We ran PBEsol on Mg2PBr (space group P-6m2) (+3% shear strain between [1-100] and [11-20]) and found that its strain energy per atom is 0.270 meV atom⁻¹ and its τ is 0.124 GPa.